- fluorinated rutile SnO2 (110) facet with 9.3 × 10¹⁴ F atoms/cm², reaction Sn* + 4 F* + 4 SiI4(g) → Sn vacancy + SnI4(g) + 4 SiFI3(g) at a top Sn atom (originally bonded to 5 O and 1 F), 1.29 nm² cell: rev-vdW-DF2//r²SCAN+rVV10 (remark: r2SCAN+rVV10 missed its lab check on which materials etch; sensitive to the slab's thickness) overall reaction energy per atom removed 0.13 eV
- α-In2Se3-type AlInSSe2 monolayer, atomic planes Se/Al/S/In/Se from bottom to top, the polar form is the one with its fourfold metal below, uniform polarization reversal at fixed lattice, at the transition state: r²SCAN+rVV10 (remark: not checked against measurements) minimum Al–Se distance for 6-fold coordinated Al 2.45 Å, longest Al–Se bond distance at the 6-coordinate Al site 2.56 Å, minimum Al–S distance for 6-fold coordinated Al 2.49 Å, longest Al–S bond distance at the 6-coordinate Al site 3.01 Å, In-S bond length (4-coordinated In) 2.42 Å, minimum In–Se distance for 4-fold coordinated In 2.58 Å